Simulation summary

Formula, Symmetry, System, Method, S adsorption energy (RPA) [eV]
Ag11Sb, #12, "(001) slab, sites: 1", "RPA, on RPBE's structures", 0.19
delta-SnAu, -, "(10-10) slab, sites: 1", "RPA, on RPBE's structures", -0.27